First-principles data

KLiSe in P4/nmm was studied in r²SCAN, where its elastic shear modulus equals 16 GPa and its Young's modulus equals 41 GPa.

MgCuZn in Imma, orthorhombic was studied in r²SCAN, where its elastic shear modulus equals 61 GPa and its Young's modulus equals 150 GPa.

sodium cyanate (NaOCN) in R3m, rhombohedral was studied in GGA-PBE, where its elastic shear modulus equals 7.8 GPa and its Young's modulus equals 21 GPa.

Within r²SCAN, L21 LaCu<sub>2</sub>In is found to have an elastic shear modulus of 24 GPa and a Young's modulus of 65 GPa.